Calculated properties

We ran rev-vdW-DF2 on Ti(CH3)Cl3 surface species on an Al3Ti(110) slab with aluminum termination and found that its largest Ti-Cl bond length inside the adsorbate is 2.46 angstrom.